the reaction cyclo[C(C(C)(CH3))CHCC(C)CHCH]* → cyclo[C(C(C)(CH2))CHCC(C)CHCH]* + H* on Ru(10-11) by harmonic transition-state theory on optB88-vdW//rev-vdW-DF2 (remark: the same calculation in rev-vdW-DF2 missed its lab check on barriers) => base-10 logarithm of the forward reaction rate constant in s⁻¹ at 200 °C 4.3, base-10 logarithm of the forward reaction rate constant in s⁻¹ at 300 °C 5.8, base-10 logarithm of the forward reaction rate constant in s⁻¹ at 400 °C 6.9, base-10 logarithm of the per-site reverse rate constant in s⁻¹ at 300 °C and unit coverages 6.2
reaction of adsorbed MoO2Cl2 with adsorbed AlH3 to form adsorbed AlH3Cl and MoO2Cl on Mo(110) by harmonic transition-state theory on rev-vdW-DF2 (remark: this method missed its lab check on barriers; only an estimate, as no saddle converged) => log10 of the forward rate constant in s⁻¹ at 200 °C, per site at unit coverages -3.7, log10 of the forward rate constant in s⁻¹ at 300 °C, per site at unit coverages -0.9, log10 of the forward rate constant in s⁻¹ at 400 °C, per site at unit coverages 1.0